Simulation summary

| Formula | Space group | Case | Functional | Remark | Result |
|---|---|---|---|---|---|
| GeTiO4 | P-421m | +1.6% biaxial strain in the (001) plane | rigid-ion Morse (force field) | - | strain energy Es 6.827 meV per atom; average in-plane stress (tensile positive) 6.608 GPa |
| Bi6Te5Se | P3m1 | +2% uniaxial strain along [1-100] | PET-OMAD-S+D3(BJ) (machine-learned potential) | - | strain energy Es 0.844 meV per atom; uniaxial normal stress (compression negative) 0.457 GPa |
| Ag2Sn3 | P-3m1 | -2% uniaxial strain along [11-20] | DFT (PBE) | doubtful | strain energy Es 1.080 meV per atom |
| VP2O7 | P21/c | -0.8% biaxial strain in the (001) plane | PET-OMat-S (machine-learned potential) | - | strain energy Es 0.619 meV per atom; average in-plane stress (tensile positive) -0.811 GPa |
| α-HgI2 | P42/nmc | -1.2% biaxial strain in the (001) plane | vdW-DF-cx | doubtful: it relaxed to a cell whose proportions differ from the given one's by over 8% | strain energy Es 0.460 meV per atom; average in-plane stress (tensile positive) -0.181 GPa |
| SiO2 | I-4 | +0.75% biaxial strain in the (110) plane | Tersoff (force field) | - | strain energy Es 0.515 meV per atom; average in-plane stress (tensile positive) 0.670 GPa |
| Cu2CdSnO4 | C2/m | -0.75% biaxial strain in the (001) plane | MACE-MPA-0 (machine-learned potential) | - | strain energy Es 1.023 meV per atom; average in-plane stress (tensile positive) -1.485 GPa |
| hafnium zirconate | Pc | +1.6% uniaxial strain along [010] | MACE-MPA-0 (machine-learned potential) | - | strain energy Es 2.482 meV per atom; uniaxial normal stress (compression negative) 4.209 GPa |
| Ga2AlAs3 | Imm2 | +1% uniaxial strain along [010] | GFN1-xTB (tight binding) | - | strain energy Es 0.553 meV per atom; uniaxial normal stress (compression negative) 0.746 GPa |
| HgZnSe2 | P3m1 | +2% biaxial strain in the (0001) plane | r2SCAN meta-GGA | - | strain energy Es 5.732 meV per atom; average in-plane stress (tensile positive) 1.781 GPa |
| HfZrN2 | C2/m | -3.6% uniaxial strain along [010], other dimensions held | CHGNet 0.3.0 (machine-learned potential) | - | strain energy Es 14.07 meV per atom; uniaxial normal stress (compression negative) -11.02 GPa |
| Sn3SiO8 | Cmmm | +1% biaxial strain in the (100) plane | rigid-ion Morse (force field) | - | strain energy Es 3.205 meV per atom; average in-plane stress (tensile positive) 4.577 GPa |